At the HSE06 on r2SCAN geometries level, an O atom (bonded to 3 Ga; 3.36 Å from the defect) at an O vacancy (charge +2; the missing O was bonded to 2 Ga and 1 Zn; nearest metals Ga at 1.8 Å, Zn at 2.3 Å, Ga at 2.4 Å, Ga at 3.1 Å and Ga at 3.1 Å) in Ga-Zn-O in the amorphous phase (Ga:Zn at. ratio 2:1) (remark: such values missed their lab check; a learned potential made the glass) shows an oxygen-17 quadrupolar coupling C_Q of 5.04 MHz.